According to r2SCAN, Ti$_4$Ta$_3$Tc$_9$ [#221] (nonmagnetic calculation) has an average volume per atom of 15.2 Å3/atom.
According to r2SCAN, Zr$_2$Ru$_3$OsSi$_2$ [#224] has an average volume per atom of 14.8 Å3/atom.
At the r2SCAN level, ZnAl$_2$Ge$_3$Te$_3$ [#12] shows an average volume per atom of 28.5 Å3/atom.
According to r2SCAN+U, Ra$_2$NiPtO$_6$ [#164] has an average volume per atom of 15.1 Å3/atom.
According to r2SCAN, Li2HgGaAlS5 [C2] has an average volume per atom of 21.0 Å3/atom.
According to r2SCAN+rVV10, Na$_3$In$_2$P$_3$ [#36] has an average volume per atom of 22.6 Å3/atom.
According to r2SCAN+rVV10, Na2Pd2Sb [Cmce] has an average volume per atom of 22.3 Å3/atom.
According to r2SCAN, ZnAl$_2$SnP$_4$ [#121] has an average volume per atom of 21.5 Å3/atom.